Computed values

| Formula | Symmetry | System | Theory | Remark | Mean C–O distance (defect C to 2 O neighbours) [angstrom] |
|---|---|---|---|---|---|
| α-quartz SiO2 | P3221 | C on Si's site next to interstitial K, charge +1, C1 symmetry | PBEsol at r2SCAN's lattice | may depend on the cell's size and k-points | 1.363 |